a-Si0.5Y0.5O1.27N0.32/4H-SiC interface; dielectric-dependent PBE0 (remark: a learned potential made the glass); calculated band gap of the dielectric 5.74 eV
a-BPO4/GaN interface; dielectric-dependent PBE0 (remark: a learned potential made the glass); calculated band gap of the dielectric 10.1 eV
amorphous Hf2La2O7 on GaN; dielectric-dependent PBE0 (remark: a learned potential made the glass); calculated band gap of the dielectric 5.77 eV
a-BYO3/4H-SiC interface; dielectric-dependent PBE0 (remark: a learned potential made the glass); calculated band gap of the dielectric 7.20 eV
a-La0.6Al0.4O1.29N0.14/4H-SiC interface; dielectric-dependent PBE0 (remark: a learned potential made the glass); calculated band gap of the dielectric 4.91 eV
a-AlN/GaN interface; dielectric-dependent PBE0 (remark: a learned potential made the glass); calculated band gap of the dielectric 3.64 eV
amorphous TaYO4 on GaN; dielectric-dependent PBE0 (remark: a learned potential made the glass); calculated band gap of the dielectric 5.93 eV
amorphous BaZrO3 on 4H-SiC; dielectric-dependent PBE0 (remark: a learned potential made the glass); calculated band gap of the dielectric 5.39 eV
a-Si0.7B0.3O1.85/GaN interface; dielectric-dependent PBE0 (remark: a learned potential made the glass); calculated band gap of the dielectric 10.3 eV
a-Ta0.7Si0.3O2.35/GaN interface; dielectric-dependent PBE0 (remark: a learned potential made the glass); calculated band gap of the dielectric 6.19 eV